Calculated properties

| compound | case | theory | remark | VBM depth below vacuum [eV] |
|---|---|---|---|---|
| PbO | sheet, +3% biaxial strain in its plane | DFT-PBE | - | 4.38 |
| Mo2S3Se | two-dimensional crystal | DFT-HSE06 | doubtful | 6.37 |
| WMoSe4 | two-dimensional crystal, -0.8% biaxial strain in its plane | HSE06@PBE | - | 5.32 |
| WSSe | two-dimensional crystal | HSEsol | doubtful | 6.25 |
| MgCdCl4 | two-dimensional crystal, on the lattice of MgZnCl4 | DFT-PBE | - | 7.81 |
| BiSBr | sheet, -1.5% biaxial strain in its plane | HSEsol | doubtful: the k-points may have missed a band edge, or a crossing of bands | 7.23 |
| SnPt3S2Se6 | two-dimensional crystal, -0.8% uniaxial strain along a shortest lattice vector | DFT-PBE | - | 5.40 |
| MoSSe | sheet | HSE06@PBE | doubtful | 5.54 |
| SnSSe | two-dimensional crystal, -1.2% biaxial strain in its plane | DFT-r2SCAN | doubtful | 6.26 |
| GeSnSe4 | sheet | DFT (LDA) | - | 6.04 |
| Sb6SSe4Te4 | sheet | DFT-PBEsol | doubtful | 5.26 |
| Ge2SSe | two-dimensional crystal | HSE06@PBE | - | 4.96 |
| WSTe | sheet, -0.5% biaxial strain in its plane | DFT-r2SCAN | doubtful | 4.44 |
| GaSe | two-dimensional crystal | DFT-PBEsol | - | 5.86 |
| CdF2 | sheet, +2% biaxial strain in its plane | DFT-r2SCAN | - | 8.97 |
| PbCl2 | two-dimensional crystal | HSE06@PBE | - | 8.05 |
| WMoO6 | two-dimensional crystal, -0.8% biaxial strain in its plane | HSE06@PBE | doubtful | 9.24 |
| MgZnPI | sheet, +1% uniaxial strain in its plane, at right angles to a shortest lattice vector | PBE+D3(BJ) | doubtful | 3.26 |
| Al2NCl | sheet, +1.5% biaxial strain in its plane | DFT-PBEsol | - | 5.40 |
| CNH6F | sheet | DFT-PBEsol | doubtful | 7.90 |
| InSe | two-dimensional crystal | PBEsol+D3(BJ)+SOC | - | 5.40 |
| TiCrCl6 | sheet | DFT-r2SCAN | - | 5.59 |
| GeSb2S2Te2 | two-dimensional crystal, -1.6% biaxial strain in its plane | rVV10 | doubtful | 6.29 |
| Ga3Se2S | two-dimensional crystal | DFT-PBEsol | - | 5.95 |